Calculated properties

compound	system	method	remark	shortest distance from the molecule's Cl to the surface's W [Å]	elongation of the molecule's most stretched Mo-Cl bond on adsorption [%]	net Bader charge of the adsorbed molecule [e]
W(110) with a (2×1) overlayer of 0.5 ML O in threefold hollow sites	MoCl5 adsorbed, surface cell area 1.13 nm²	r2SCAN+rVV10	-	2.52	20	-0.66
bare (001) surface of tetragonal β-Mo2N-type W2N	MoCl5 adsorbed, surface cell area 1.46 nm²	r2SCAN+rVV10	the slab has a lower form	2.41	11	-1.58